Calculated properties

## cubic BAs [F-43m], C on As's site next to C on As's site, charge 0, Cs symmetry, local vibrational mode: the highest of 12 found about its light atoms, mainly a stretch of B-C
r2SCAN results
remark: the structure may be metastable in r2SCAN; further local modes may be missing
fractional contribution to the mode's kinetic energy from the defect carbon atom whose nearest boron neighbour is closer: 0.55
fraction of the mode's kinetic energy on a B atom 1.59 Å from the defect's C atom: 0.42
θ from ⟨111⟩ of the mode eigenvector on the defect's C with the shorter nearest-neighbor B distance: 20 degrees

## BN [F-43m], Be on B's site next to interstitial H, charge 0, Cs symmetry, local vibrational mode: the 2nd highest of 2, a bend or wag of H across its bond to N
r2SCAN results
KE(defect H)/KE(mode): 0.85
KE(defect Be)/KE(mode): 0.08
mode kinetic energy fraction on N at 1.02 Å from the defect's H: 0.06
angular deviation from ⟨100⟩ of the motion of the hydrogen atom in the defect: 13 degrees

## CuAu-I ordered InGaAs<sub>2</sub> [P-4m2], H<sub>i</sub>–V<sub>In</sub> complex, In and Ga in alternate (001) planes (the real alloy is mostly random), charge -1, Cs symmetry, local vibrational mode: the highest of 3, mainly a stretch of As-H
r2SCAN results
KE(defect H)/KE(mode): 0.99
tilt of the defect H atom's oscillation direction away from the c-axis: 58 degrees

## diamond-cubic Ge [Fd-3m], N on Ge's site next to interstitial O, at the measured lattice, charge 0, C1 symmetry, local vibrational mode: the highest of 4, an asymmetric Ge-O-Ge stretch
r2SCAN results
remark: the cell may be too small
KE(defect O)/KE(mode): 0.90
fraction of the mode's kinetic energy on a Ge atom 1.76 Å from the defect's O atom: 0.05
fraction of the mode's kinetic energy on a Ge atom 1.80 Å from the defect's O atom: 0.03
angular deviation from ⟨111⟩ of the motion of the oxygen atom in the defect: 2 degrees

## zinc-blende ZnSe [F-43m], vacancy of Zn next to interstitial H, charge -1, C3v symmetry, local vibrational mode: the 2nd highest of 2, a bend or wag of H across its bond to Se, 2-fold degenerate
r2SCAN results
KE(defect H)/KE(mode): 0.96
fraction of the mode's kinetic energy on a Se atom 1.48 Å from the defect's H atom: 0.02

## zinc-blende InP [F-43m], P<sub>In</sub>–P<sub>In</sub> complex, charge 0, C1 symmetry, local vibrational mode: the highest of 15 found about its light atoms
r2SCAN results
remark: further local modes may be missing
share of the mode's kinetic energy on the defect's P with the shorter distance to its nearest P: 0.55
squared amplitude of the mode's normalized mass-weighted eigenvector on one P atom 2.22 Å from the defect's P: 0.26
squared amplitude of the mode's normalized mass-weighted eigenvector on one P atom 2.19 Å from the defect's P: 0.16
angle between the atomic displacement and a ⟨110⟩ axis, on the defect P with the shorter nearest-P distance: 12 degrees

## wurtzite GaN [P63mc], Sc on Ga's site next to interstitial Be, charge +2, Cs symmetry, local vibrational mode: the 2nd highest of 7
r2SCAN results
KE(defect Be)/KE(mode): 0.60
mode kinetic energy fraction on N at 1.67 Å from the defect's Be: 0.12
mode kinetic energy fraction on N at 1.68 Å from the defect's Be: 0.11
tilt of the defect Be atom's oscillation direction away from the c-axis: 90 degrees

## 4H-SiC, B<sub>C</sub>–Al<sub>Si</sub> complex, 4H polytype, charge +4, C3v symmetry, local vibrational mode: the 2nd highest of 2, mostly of atoms other than the defect's B, in a phonon gap
r2SCAN results
fraction of the mode's kinetic energy on a Si atom 2.27 Å from the defect's B atom: 0.03
squared amplitude of the normalised mass-weighted eigenvector on a Si atom 2.28 Å from the defect B, larger of 2 such values: 0.03
mode KE fraction on one Si at 2.28 Å from defect B (lower of 2 values): 0.02

## diamond (C), H<sub>i</sub>–Mg<sub>C</sub> complex, charge -1, Cs symmetry, local vibrational mode: the 2nd highest of 4, mostly of atoms other than the defect's H and Mg
r2SCAN results
remark: may depend on the cell's size and k-points
squared amplitude of the normalised mass-weighted eigenvector on a C atom 1.78 Å from the defect Mg, larger of 2 such values: 0.23
mode KE fraction on one C at 1.78 Å from defect Mg (lower of 2 values): 0.23
mode kinetic energy fraction on the larger contributor of 2 nearby C atoms: 0.13
normalised kinetic energy distribution (KED) weight of the C atom contributing less to the mode out of 2 nearby: 0.13

## β-Ga<sub>2</sub>O<sub>3</sub>, Si<sub>Ga</sub>–Li<sub>Ga</sub> complex, charge +1, at a 4-fold site of Ga, C1 symmetry, local vibrational mode: the 2nd highest of 3, mainly a stretch of O-Si
r2SCAN results
remark: may lie within the host's longitudinal optical band
mode kinetic energy fraction on O at 1.66 Å from the defect's Si: 0.43
KE(defect Si)/KE(mode): 0.32
mode kinetic energy fraction on O at 1.68 Å from the defect's Si: 0.07

## 3C-GaP, H<sub>i</sub>–O<sub>P</sub> complex, charge 0, C3v symmetry, local vibrational mode: the 2nd highest of 4, shared by the defect's O and H, 2-fold degenerate
r2SCAN results
remark: the cell may be too small
KE(defect H)/KE(mode): 0.54
KE(defect O)/KE(mode): 0.24
mode kinetic energy fraction on the top contributor of 3 nearby P atoms: 0.05
normalized kinetic energy distribution (KED) weight of the P atom contributing 2nd most to the mode out of 3 nearby: 0.05
mode kinetic energy fraction on the 3rd-largest contributor of 3 nearby P atoms: 0.05

## zinc-blende SiGe [F-43m], F<sub>i</sub>–Sn<sub>Ge</sub> complex, an ordered alloy, charge +1, C1 but nearly Cs symmetry, local vibrational mode: the 2nd highest of 5 found about its light atoms, mostly of atoms other than the defect's F
r2SCAN results
remark: the defect has a further local mode, which wasn't calculated
fraction of the mode's kinetic energy on a Si atom 1.68 Å from the defect's F atom: 0.42
mode KE fraction on one nearby Si: 0.12

## bixbyite In2O3 [Ia-3], Zr on In's site next to interstitial O, charge -1, C1 symmetry, local vibrational mode: the highest of 5
r2SCAN results
KE(defect O)/KE(mode): 0.35
modal KE fraction (O neighbor, 2.50 Å from defect O): 0.34
modal KE fraction (O neighbor, 2.58 Å from defect O): 0.08
modal KE fraction (O neighbor, 2.54 Å from defect O): 0.08
modal KE fraction (O neighbor, 2.46 Å from defect O): 0.02
fraction of the mode's kinetic energy on a Zr atom 2.02 Å from the defect's O atom: 0.02

## bixbyite Y<sub>2</sub>O<sub>3</sub>, N<sub>O</sub>–Ca<sub>Y</sub> complex, charge +3, C1 symmetry, local vibrational mode: the highest of 3
r2SCAN results
KE(defect N)/KE(mode): 0.59
mode kinetic energy fraction on O at 1.36 Å from the defect's N: 0.27
mode kinetic energy fraction on O at 1.39 Å from the defect's N: 0.14
angular deviation from ⟨110⟩ of the motion of the nitrogen atom in the defect: 18 degrees

## monoclinic ZrO<sub>2</sub> [P2<sub>1</sub>/c], Y<sub>Zr</sub>–N<sub>O</sub> complex, charge +1, at a 3-fold site of O, C1 symmetry, local vibrational mode: the only one, mainly a stretch of O-N
r2SCAN results
KE(defect N)/KE(mode): 0.54
mode kinetic energy fraction on O at 1.39 Å from the defect's N: 0.45

## wurtzite AlN, Si<sub>Al</sub>–B<sub>Al</sub> complex, charge 0, C1 symmetry, local vibrational mode: the 2nd highest of 3, mostly of atoms other than the defect's B and Si, in a phonon gap
r2SCAN results
fraction of the mode's kinetic energy on an N atom 1.60 Å from the defect's B (largest fraction among 3 such atoms): 0.27
fractional contribution to the mode's kinetic energy from the 2nd largest contributor of 3 nitrogen atoms 1.60 Å from the defect's boron: 0.18
mode KE fraction on one nearby Al: 0.07
mode kinetic energy fraction on N at 1.60 Å from the defect B atom (3rd highest value among 3 such neighbors): 0.06
KE(defect B)/KE(mode): 0.05

## zinc-blende AlAs, H<sub>i</sub>–C<sub>As</sub> complex, charge 0, C3v symmetry, local vibrational mode: the 6th highest of 9, mostly of atoms other than the defect's H and C, 2-fold degenerate, in a phonon gap
r2SCAN results
KE(defect H)/KE(mode): 0.03

## ferroelectric orthorhombic HfO<sub>2</sub>, Y<sub>Hf</sub>–Si<sub>Hf</sub> complex, charge -1, C1 symmetry, local vibrational mode: the 2nd highest of 3
r2SCAN results
remark: may lie within the host's longitudinal optical band
KE(defect Si)/KE(mode): 0.22
fractional contribution to the mode's kinetic energy from the larger contributor of 2 oxygen atoms 1.68 Å from the defect's silicon: 0.18
kinetic energy distribution (KED) fraction for the more weakly contributing of 2 O atoms located 1.68 Å from the defect Si: 0.13
mode kinetic energy fraction on the larger contributor of 2 nearby O atoms: 0.08
mode kinetic energy fraction on O at 1.72 Å from the defect's Si: 0.04
normalised kinetic energy distribution (KED) weight of the O atom contributing less to the mode out of 2 nearby: 0.02

## beta-Si3N4 [P63/m], P on Si's site next to interstitial O, charge 0, Cs symmetry, local vibrational mode: the 3rd highest of 3, mostly of atoms other than the defect's P and O, in a phonon gap
r2SCAN results
fractional contribution to the mode's kinetic energy from the larger contributor of 2 nitrogen atoms 1.69 Å from the defect's phosphorus: 0.28
kinetic energy distribution (KED) fraction for the more weakly contributing of 2 N atoms located 1.69 Å from the defect P: 0.27
mode kinetic energy fraction on N at 1.66 Å from the defect's P: 0.13
KE(defect P)/KE(mode): 0.06

## wurtzite ZnO [P6<sub>3</sub>mc], Al<sub>Zn</sub>–Ag<sub>Zn</sub> complex, charge +1, C1 symmetry, local vibrational mode: the 2nd highest of 8, mainly a stretch of O-Al
r2SCAN results
mode kinetic energy fraction on O at 1.79 Å from the defect's Al: 0.45
KE(defect Al)/KE(mode): 0.38
fractional contribution to the mode's kinetic energy from the larger contributor of 2 oxygen atoms 1.80 Å from the defect's aluminum: 0.09
kinetic energy distribution (KED) fraction for the more weakly contributing of 2 O atoms located 1.80 Å from the defect Al: 0.03
tilt of the defect Al atom's oscillation direction away from the c-axis: 71 degrees

## hexagonal La2O3 [P-3m1], Al on La's site, charge -1, Cs but nearly C3v symmetry, local vibrational mode: the highest of 4
r2SCAN results
KE(defect Al)/KE(mode): 0.43
fractional contribution to the mode's kinetic energy from the larger contributor of 2 oxygen atoms 1.79 Å from the defect's aluminum: 0.31
kinetic energy distribution (KED) fraction for the more weakly contributing of 2 O atoms located 1.79 Å from the defect Al: 0.21
tilt of the defect Al atom's oscillation direction away from the c-axis: 89 degrees

## theta-Al<sub>2</sub>O<sub>3</sub>, H<sub>i</sub>–Ga<sub>Al</sub> complex, charge -1, C1 symmetry, local vibrational mode: the 3rd highest of 3, a bend or wag of H across its bonds to Al and Al
r2SCAN results
KE(defect H)/KE(mode): 0.92

## zinc-blende GaAs [F-43m], N on As's site next to Sn on Ga's site, charge -1, C3v symmetry, local vibrational mode: the only one, 2-fold degenerate
r2SCAN results
KE(defect N)/KE(mode): 0.91
mode KE fraction on one Ga at 1.93 Å from defect N (max. of 3 values): 0.03
2nd largest fractional contribution to the mode kinetic energy among the 3 Ga neighbours 1.93 Å away from the N of the defect: 0.03
3rd highest kinetic energy distribution (KED) fraction among the 3 gallium atoms 1.93 Å from the defect's nitrogen: 0.03

## alpha-quartz GeO<sub>2</sub> [P3<sub>1</sub>21], H<sub>i</sub>–V<sub>Ge</sub> complex, charge -1, C1 symmetry, local vibrational mode: the 5th highest of 5, mostly of atoms other than the defect's H and O, in a phonon gap
r2SCAN results
fraction of the mode's kinetic energy on a Ge atom 1.81 Å from the defect's O atom: 0.30
mode kinetic energy fraction on the larger contributor of 2 nearby O atoms: 0.16
mode KE fraction on one nearby Ge: 0.14
normalised kinetic energy distribution (KED) weight of the O atom contributing less to the mode out of 2 nearby: 0.08
KE(defect O)/KE(mode): 0.03